When a BaAu5(10-10) slab [P6/mmm, #191] (16.0 Å thick film) is calculated with optPBE-vdW, the DOS within ~0.2 eV of EF is 0.377 states/eV per atom.
We ran BEEF-vdW on Se substituting for O in BaCu2O2 [I41/amd] (1 in 12) and found that its computed largest gap near EF is 1.637 eV and its computed gap between the highest occupied and lowest unoccupied levels is 1.637 eV.
When LaNi2Al3 [P6/mmm, #191] is calculated with r²SCAN, the length of lattice vector a is 5.376 angstrom and the cell length c is 4.033 angstrom.
When the (100) surface of Ca6GaAl [I4/mmm] (13.1 Å film) is calculated with HISS (remark: doubtful), the DOS within ~0.2 eV of EF is 0.597 states/eV per atom.
When tellurium substituting for bromine (next to 2 Ge and 1 Mn) in Mn2GeBr6 [C2/m, #12] (on 1 of 24 sublattice sites) is calculated with TASK, the total spin moment ms of the cell is 39 μ_B and the maximum local spin moment is 4.621 μ_B.
We ran r²SCAN+SOC on a neutral gallium interstitial in Sr2Ag3GaAl4 [P-4m2, #115] (30-atom simulation cell, with respect to the elemental phases) (remark: doubtful: it includes the strain energy of another functional's geometry) and found that its E_f is 0.93 eV.
When the neutral molybdenum vacancy (next to 2 Ta and 6 W) in TaW5Mo6 [Immm, #71] (simulation box of 24 atoms) is calculated with HSE, the DOS within ~0.4 eV of EF is 0.390 states/eV per atom.
When silicon substituting for gallium in rocksalt GaTe (on 1 of 27 sublattice sites) is calculated with DFT-LDA (remark: doubtful: it includes the strain energy of another functional's geometry), the ΔE_sub is 0.77 eV.
When a neutral Al vacancy in PuAl3 [Pm-3m] (32-atom cell, Pu-rich) is calculated with PET-OMat-S (machine-learned potential), the E_f is 1.45 eV.
We ran DFT-LDA on zinc substituting for indium (next to 4 P) in In4AlP4As [I-4m2, #119] (with 5% zinc) and found that its computed largest gap near EF is 0.544 eV and its computed gap between the highest occupied and lowest unoccupied levels is 0.000 eV.
We ran HSEsol on the (111) surface of Fr2TaCl6 [Fm-3m] (18.0 Å film) and found that its computed energy gap is 0.00 eV.
We ran GGA-PBEsol on Zr substituting for Ta (site 1 of 2) in Hf2Ta3Nb2C7 [R-3m] (16.7% Zr) and found that its DOS within ~0.4 eV of EF is 0.286 states/eV per atom.
We ran r²SCAN+D3(BJ)-ATM on K2HOBr [P21/m, #11] and found that its enthalpy of formation is -1.74 eV per atom.
We ran r²SCAN on a La2IrRhB2N2(001) slab [P-4m2, #115] (7.5 Å thick film) and found that its DOS within ~0.2 eV of EF is 0.276 states/eV per atom.
We ran HISS on tantalum substituting for vanadium in VMoN2 [P-6m2, #187] (on 1 of 9 sublattice sites) and found that its DOS within ~0.4 eV of EF is 0.368 states/eV per atom.
When Ni2ZnAl2 [P4/mbm, #127] is calculated with GGA-PBEsol, the enthalpy of formation is -0.45 eV per atom.